| Compound | Space group | System | Functional | Remark | Result |
|---|---|---|---|---|---|
| orthorhombic (Pca2_1) Hf0.5Zr0.5O2(111) ferroelectric capacitor with Ru(0001) electrodes at zero bias | - | 6 cation planes thick, ordered alloy, hcp Ru strained to fit the film, abrupt single-domain model, polarization counted from cubic fluorite, with Nb in place of the metal of the electrode's first plane at its top interface | PBEsol on r²SCAN+rVV10 geometries | not checked against measurements; such voltages were far off in lab checks, mostly with the wrong sign | built-in bias V_bi (TE minus BE electron barrier, D = 0) -0.64 V |
| reaction Ru(C2H5)Cp(CO)2* → Ru(C2H5)Cp(CO)* + CO* on Ru(10-15) precovered with 4.1 C2H5 per nm² | - | surface cell area 1.69 nm² | harmonic transition-state theory on optB88-vdW//rev-vdW-DF2 | the same calculation in rev-vdW-DF2 missed its lab check on clean surfaces' barriers; may be too fast, as any rise to the separated fragments isn't counted | log10 k_f(200 °C) in s⁻¹ 11.2; log10 k_f(300 °C) in s⁻¹ 11.5; log10 k_f(400 °C) in s⁻¹ 11.8 |
| intermetallic RhAl | No. 221 | Sn diffusing by the vacancy mechanism, occupying the Al lattice site, associated with a missing Al atom | optB86b-vdW on r²SCAN geometries | the same calculation in r2SCAN missed its lab check | E_a for diffusion at constant c_v 1.69 eV |
| Si0.5Ge0.5(100)(2×1) surface with one chlorine atom bonded to each end of every dimer | - | surface Si atom (bonded to Cl and 2 Ge, and to O of the adsorbate; 1.7 Å below the adsorbate-free surface's top heavy atom) beside reacted N2O (split into N2 (with no bond to the surface) and O (on Si)), surface coverage 0.82 nm⁻² | r²SCAN+rVV10 | one random arrangement of the alloy; other products may be lower | Si-Cl bond distance 2.03 Å; smallest bond length d(Si–Ge) 2.38 Å; longest Si–Ge bond length 2.46 Å; Si–O bond length to the adsorbate 1.63 Å |
| Pt diffusion along the coincidence interface between Rh (111) and the Al-terminated (0001) face of α-Al2O3 | - | coincidence-site match of 3:1 surface cells, θ = 30°, Al2O3 strain -2.2%, -2.2% | PBEsol | the same calculation in r2SCAN missed its lab check; an idealized interface; the cell's two interfaces act on each other across the thin layer | relative energy of substitutional Pt, referenced to the most stable Pt state there 0.00 eV; relative energy of the substitutional Pt–vacancy pair on Rh sites, referenced to the most stable Pt state there 1.02 eV |
| CuCl(110) surface | - | reaction Cu(py)* + Cl* → Cu vacancy + CuCl(py)(g) (py = pyridine) at a top Cu atom (originally bonded to 3 Cl), 1.60 nm² surface cell | RPBE//r²SCAN+rVV10 | not checked against measurements; the whole slab distorted, so it may not be the real surface | energy cost of releasing the etch product from the surface into the gas phase -0.16 eV |
| an extra N atom in amorphous TaC | - | in one cell, at the highest saddle of the easiest endless path, with nearby atoms C 1.35, Ta 2.01, Ta 2.06 Å away | r²SCAN | a learned potential made the glass | q_Bader(N) -1.50 e; est. partial vol. of N 9.7 Å³; Δr_max over all host atoms (found for C) 0.48 Å |
| the reactant complex of the gas-phase abstraction W(CH3)6 + NH2 → W(CH2)(CH3)5 + NH3 | - | doublet | ωB97M-V//ωB97X-D3(BJ) | not checked against measurements | H(298 K) − ΣH(free reactants, 298 K) -75.7 kJ/mol |
| 4H-SiC | No. 186 | Mg-Ti pair (Mg_Si–Ti_Si), 4H polytype, charge 0, spin 1, on the quasi-cubic site of Si and the quasi-cubic site of Si, about C1 symmetry, nucleus: Ti with 4 C at 1.91 to 2.03 Å, part of the defect, 4.98 Å from the atom with the most spin | PBEsol on HSE06 geometries | transition-metal guests' couplings missed their lab check; the ground state is unsure; much of the isotropic part may be the PAW potential's error; the orbital term is left out, and may be large | ⁴⁷Ti isotropic hyperfine coupling constant 0.71 MHz |
| elementary step Al(CH3CH(CH2)CH3)3* + RuCl2(CO)3* → Al(CH3CH(CH2)CH3)3Cl* + RuCl(CO)3* on RuAl(110) with mixed Al/Ru termination | - | - | harmonic transition-state theory on r²SCAN+rVV10//rev-vdW-DF2 | the same calculation in rev-vdW-DF2 missed its lab check on barriers; close to its periodic image, so may depend on the cell's size; a much lower path may exist; only an estimate, as no saddle converged; the slab's lower magnetic state isn't used | common logarithm of the rate constant of the forward reaction in s⁻¹ per site, at 200 °C and unit coverages -24.5; common logarithm of the rate constant of the forward reaction in s⁻¹ per site, at 300 °C and unit coverages -17.8; common logarithm of the rate constant of the forward reaction in s⁻¹ per site, at 400 °C and unit coverages -13.1; base-10 logarithm of the per-site reverse rate constant in s⁻¹ at 300 °C and unit coverages -15.3 |
| SiH3(NiPr2) adsorbed on the hydroxylated (0001) surface of wurtzite ZnO with 5.6 bridging OH per nm² | - | associative (non-dissociative) adsorption at 0.92 nm⁻² | rev-vdW-DF2//r²SCAN+rVV10 | not checked against measurements; the slab has an unscreened polarization field; at best metastable, as a reacted form is lower in r2SCAN+rVV10; a bond of the surface opens | adsorption energy E_ads (negative = exothermic) -1.30 eV |
| MoSi2 | I4/mmm | Os migration by the vacancy mechanism, on Mo's site, paired with a vacancy of Mo | PBEsol on r²SCAN geometries | the same calculation in r2SCAN missed its lab check; may not be converged with the cell's size; an upper bound | E_a for diffusion at constant c_v 6.03 eV |
| amorphous phase of Y2O3 | - | reaction Y-O + NH3 → Y-NH2 + H-O of one molecule with one Y-O bond, single 2.12 Å bond chosen for low E_TS, 5 O around the attacked Y and 4 Y around the leaving O, whose other bonds make 96°, 98° and 160° with this one | r²SCAN+rVV10 | not checked against measurements; a learned potential made the glass; other bonds change too; the search is unsure in glasses with a metal | energy of the pre-reaction complex relative to the gas-phase molecule and the bare glass -0.31 eV |
| Mn replacing Al at the coincidence heterointerface of Al3Sc(111) and the Ta-terminated (0001) face of WC-prototype TaN | - | substitutional on Al (3.6 Å from the interface plane, one solute per 0.87 nm²), 1:4 commensurate cells, misorientation 0°, TaN strains -1.6% and -1.6% | r²SCAN | not checked against measurements; an idealized interface, with no sites tried inside the TaN | ΔE_seg from a substitutional site in bulk Al3Sc (negative = attractive) 0.29 eV |
| indium at the coincidence interface joining Ru(0001) to bcc Ta(110) | - | one solute per 0.76 nm² of interface, lattice-matched at 6:5 surface cells with a 19.5° twist, mismatch strain of 0.2% and -1.8% taken up by Ta | r²SCAN | not checked against measurements; an idealized interface, with no sites tried inside the Ta; the conductor would break within itself first | E_seg,FS (solute, bulk Ru substitutional site to Ru fracture surface, negative if bound) -2.48 eV |
| amorphous InGaZnO4 of low density (5.24 g/cm³) | - | O atom (bonded to 3 Zn; 2.98 Å from the defect) at an O vacancy holding one H (charge -1; as H on metal; the missing O was bonded to 1 In, 1 Ga and 1 Zn; nearest metals Ga at 1.5 Å, Zn at 1.7 Å, In at 2.3 Å, Zn at 3.0 Å and Zn at 3.3 Å) | r²SCAN | such values missed their lab check; a learned potential made the glass; it may ionize in a larger cell; metals trap two of the electrons, and in HSE06 such forms are almost never as stable as charge +1; the sign means little, as η is near 1 | C_Q (e²qQ/h) of ¹⁷O -3.14 MHz; electric-field-gradient (EFG) asymmetry η 0.97 |
| α-quartz SiO2 | P3221 | Al on Si's site next to N on O's site, in its lowest form at each charge | HSE06 | its two charges lie on unlike sites or axes; not checked against measurements | ε(+1/0) − E_v 1.37 eV |
| V_O near the interfaces of SiO2 on the two polar faces of 4H-SiC | - | 1.7 Å into amorphous SiO2 from interface 2 (C face, (000-1), of 4H-SiC), site bonded to 2 Si | TASK | one site in one model; involves a charge that breaks a bond of the interface's own; the same calculation in HSE06 missed its lab check | effective Hubbard correlation energy U of the defect at charge 0 1.54 eV; effective Hubbard correlation energy U of the defect at charge -1 1.59 eV |
| amorphous Si3N4 at surface coverages of 4.3 nm⁻² for NH2 and 4.3 nm⁻² for NH | - | band of the C-H stretch of CH3 bonded to N (the highest in wavenumber of 3 such; 2 modes per cell) at the reacting site after the step N-H* + Hf(NMe2)4 → N-Hf(NMe2)3* + HNMe2, cell area 1.2 nm² | r²SCAN+rVV10 | one small patch, and a learned potential made the glass; the product may have lower forms | average length of the stretching bonds 1.093 Å; axial component of the bond's Cartesian interatomic force constant 29.5 eV/Å² |
| α-PbO2-type TiO2 with 3 Ta for Ti and 1 Li for Ti in 16 formula units | - | lowest arrangement found, stress-free | HSE06 on r²SCAN+rVV10 geometries | the same calculation in r2SCAN+rVV10 missed its lab check; the rutile cell can't hold a distortion that may lower it; these methods wrongly put other TiO2 phases below rutile; the α-PbO2-type cell's phonons weren't tested | energy with the rutile phase taken as zero -2.5 meV per formula unit |
| WC (tungsten carbide) | No. 187 | Be diffusing by the vacancy mechanism, occupying the W lattice site, associated with a missing W atom | r²SCAN | this method missed its lab check; may not be converged with the cell's size | E_a for diffusion at constant c_v 2.28 eV |
| amorphous phase of ZrO2 | - | one triplet O2 molecule, at one cell's bottleneck, in a ring of 4 Zr and 4 O atoms, centred 1.69 Å from the nearest atom of the undisturbed glass, closest contact O to O 2.18 Å | transition-state theory on r²SCAN+rVV10 | not checked against measurements; a learned potential made the glass; bonds of the glass change; the search can miss sites where the gas takes an electron or reacts; for the intact gas, which may also react with the glass; the gas is partly an ion, which semilocal DFT favours; some of the gas's spin passes to the glass; a lower path may be missing; uncertain by an order of magnitude or more; a real film may be far more permeable | log10 permeability coefficient (mol m⁻¹ s⁻¹ Pa⁻¹) for that cell at 25 °C, dilute gas -84.2; log10 permeability coefficient (mol m⁻¹ s⁻¹ Pa⁻¹) for that cell at 200 °C, dilute gas -59.0; log10 permeability coefficient (mol m⁻¹ s⁻¹ Pa⁻¹) for that cell at 400 °C, dilute gas -46.2 |
| AlN (aluminum nitride) | No. 186 | ordered substitutional alloy with O occupying 1/8 of the N sites, wurtzite-type Al8N7O, charge-neutral Cm cell, (10-10)[-12-10] shear with the remaining stresses relaxed to zero | HSE06 on r²SCAN geometries | the cell distorts with no load, and only one orientation of that was followed; on a coarse k-mesh that may miss the band edges | band gap at the r2SCAN peak stress (highest occupied to lowest unoccupied level, zero if the solute adds carriers) 0.63 eV |
| organosilicate glass (SiCOH) with 25% of the bridging O atoms replaced by CH2 (Si32C16O48H32 supercell) | - | reaction Si-C + H2S → Si-SH + H-C of one molecule with one Si-C bond, a single 1.87 Å bond, picked for its low TS energy, between the attacked Si (bound to 2 O, 2 C) and the leaving C (bound to 2 H, 2 Si, angles to the bond 109°, 110°, 111°) | rev-vdW-DF2 on r²SCAN+rVV10 geometries | barely checked against measurements; the glass is a bond-switching model; probably about 0.2 eV too low, to judge by coupled cluster on molecules | energy of the transition state with respect to the separated reactants (free molecule and glass) 1.78 eV; barrier height from the molecule's lowest-energy configuration adjacent to the bond 2.36 eV |
| Ga2O3 (amorphous) | - | O atom (bonded to 3 Ga at 1.85 to 1.97 Å), defect-free, melt-quenched sample 5 | LAK on r²SCAN geometries | such values missed their lab check; a learned potential made the glass | C_Q (e²qQ/h) of ¹⁷O 4.79 MHz |
| clean InN(10-10) surface | - | reaction N2H4(g) → N2H3* + H* (dissociative adsorption; N2H3 goes to the In atom and H to the N atom) at two bonded surface atoms (bare In and bare N), 1.61 nm² surface cell | rev-vdW-DF2//r²SCAN+rVV10 | r2SCAN+rVV10 missed its lab check on barriers | activation barrier from the adsorbed state 0.70 eV; E_TS − E(separated reactants) -1.05 eV; ΔE‡_rev 1.50 eV |
| bare Mo(110) surface | - | band of the C-H stretch of CH3 bonded to Mo and Si (the 2nd highest in wavenumber of 3 such; one mode per cell) at the reacting site before the step F* + SiMe3* → SiMe3F (earlier: SiMe3F dissociates at its bond to F), cell area 1.1 nm² | rev-vdW-DF2 | such values missed their lab check in r2SCAN+rVV10 | ω_harm 2598 cm⁻¹ |
| amorphous In-Ga-Zn oxide (In:Ga:Zn = 1:4:1) | - | O atom (bonded to 2 Ga and 1 Zn; 2.96 Å from the defect) at an O vacancy holding one H (charge -1; as H on metal; the missing O was bonded to 2 Ga and 1 Zn; nearest metals Zn at 1.6 Å, Ga at 1.7 Å, Ga at 1.9 Å, Ga at 3.2 Å and Ga at 3.2 Å) | r²SCAN | not checked against measurements; a learned potential made the glass; metals trap two of the electrons, and in HSE06 such forms are almost never as stable as charge +1; without the cell's charged background, about 0.2 eV higher per unit of positive charge; with the core hole its sign may differ | O 1s XPS binding energy shift (initial-state approximation) referenced to the mean of all O sites in the defect-free film -0.36 eV; initial-state O 1s core-level binding energy shift relative to the same atom in the defect-free structure -0.06 eV |
| α-GaN | - | substitutional K impurity at the Ga site (K_Ga), charge -1, spin 1/2, about Cs symmetry, nucleus: Ga with 4 N at 1.93 to 1.96 Å, 1.96 Å from the atom with the most spin | HSE06 | the isotropic part lacks core polarization | isotropic hyperfine parameter a(⁶⁹Ga) -78.2 MHz; axial hyperfine coupling constant b of ⁶⁹Ga (with A∥ = a + 2b) -2.58 MHz |
| monoclinic HfO2 | No. 14 | Sn-Y pair (Sn_Hf–Y_Hf), charge 0, spin 1/2, about C1 symmetry, nucleus: O with 3 Hf at 2.04 to 2.13 Å, 2.77 Å from the atom with the most spin | r²SCAN on HSE06 geometries | in a test radical the isotropic part was over 25% off the all-electron value | a_iso(¹⁷O) -4.96 MHz; ¹⁷O anisotropic hfi parameter (A∥ − a)/2 -5.20 MHz |
| HfO2/SiO2 on Si(110) | - | Hf atom (bonded to 5 O at 1.94 to 2.18 Å; 2.2 Å from the defect's centre; 0.4 Å into the amorphous SiO2 from the SiO2/HfO2 interface nearest the channel's upper face) at an O vacancy (charge 0; 1.0 Å into the amorphous SiO2 from the SiO2/HfO2 interface nearest the channel's upper face) in a stack | HSE06 | one small model of the interface | ground-state IAO charge of Hf 1.51 e |
| amorphous In-Ga-Zn oxide (In:Ga:Zn = 4:1:1) | - | O atom (bonded to 4 In; 2.66 Å from the defect) at an O vacancy holding two H (charge 0; as two H on metals; the missing O was bonded to 3 In; nearest metals In at 2.1 Å, In at 2.2 Å, In at 2.2 Å, In at 3.0 Å and In at 3.4 Å) | r²SCAN | such values missed their lab check; a learned potential made the glass | C_Q (e²qQ/h) of ¹⁷O -1.77 MHz; electric-field-gradient (EFG) asymmetry η 0.72 |